formula & case & method & remark & ¹¹⁵In nuclear quadrupole coupling constant (C_Q) [MHz] \\
\hline
a-InGaZnO4 at a low density of 5.24 g/cm³ & In atom (bonded to 6 O at 2.09 to 2.38 Å), no defects, quench #8 & HSE06 on r2SCAN geometries & such values missed their lab check, which had only other elements; a learned potential made the glass & 215 \\